Formula & Symmetry & System & Method & Energy of substitution [eV] \\
\hline
Ta$_2$NbW$_4$ & Cm, no. 8 & vanadium replacing Ta (8-fold site), site fraction 1/8 & PET-OMAD-S (machine-learned potential) & 0.04 \\
Cu$_4$Sn$_3$Bi & Pmm2, no. 25 & $\mathrm{Sb_{Bi}}$, site fraction 1/4 & HSE06 hybrid DFT & -0.25 \\
Zr$_2$IrNi$_3$Si$_4$ & P$\bar{4}$m2, no. 115 & $\mathrm{Ta_{Zr}}$, site fraction 1/8 & PET-OMAD-S (machine-learned potential) & 1.80 \\
Ti$_5$Al$_{11}$ & P4mm, no. 99 & $\mathrm{Zn_{Al}}$ (site 7 of 7), site fraction 1/22 & DFT (PBEsol) & 0.35 \\
TaMoN & P4/nmm, no. 129 & $\mathrm{Na_{Ta}}$, site fraction 1/8 & r2SCAN+SOC & 1.71 \\
CaGeO$_3$ wollastonite & - & $\mathrm{Si_{Ge}}$ (site 2 of 3), site fraction 1/6 & r2SCAN+D3(BJ)-ATM & -3.77 \\
gamma-MoC & - & $\mathrm{Ga_{Mo}}$, site fraction 1/18 & r2SCAN+SOC & 4.28 \\
rhombohedral LaAlO$_3$ & - & $\mathrm{Hg_{Al}}$, site fraction 1/14 & r2SCAN+D4 & 11.63 \\